Simulation summary

When a reorganized amorphous Ta2O5 surface with OH termination after HCl adsorption to a coverage of 4.7 nm⁻² (1.27 nm² surface cell) is calculated with r2SCAN+rVV10 (remark: a rebuilt layer, which a real surface needn't reach; from a provisional projection; one patch of a glass that a learned potential made; the starting surface has a lower form), the mean ICOHP of the intact back bonds to Ta before the modification (surface O bonded to 1 H of the added atoms) is -7.06 eV and the mean ICOHP of the intact back bonds to Ta after the modification (surface O bonded to 1 H of the added atoms) is -5.11 eV.